Q: What does DD-PBE0 on HSE06 geometries give for the Fe–Zn complex (Fe<sub>Ga</sub>–Zn<sub>Ga</sub>) in alpha-GaN (charge -1, spin 5/2, about Cs symmetry, nucleus: Ga with 4 N at 1.94 to 1.95 Å, 3.19 Å from the atom with the most spin, mean of 2 alike, the lower in isotropic coupling's size of 2 such)?
A: The quadrupole coupling eQVzz/h of ⁶⁹Ga is -1.85 MHz and the net spin on the atom (in its Voronoi cell) is 0.009 electrons.

Task: estimate the r2SCAN on HSE06 geometries result for Be on the Ga site (Be<sub>Ga</sub>) in β-Ga<sub>2</sub>O<sub>3</sub> (space group C2/m, monoclinic) (charge +1, spin 1, on the Ga site with 4 O at a mean 1.84 Å, about C1 symmetry, nucleus: Ga with 6 O at 1.91 to 2.13 Å, 4.25 Å from the atom with the most spin) (remark: a lower, rearranged state exists).
Answer: quadrupole coupling eQVzz/h of ⁶⁹Ga 15.0 MHz and net spin on the atom (in its Voronoi cell) -0.006 electrons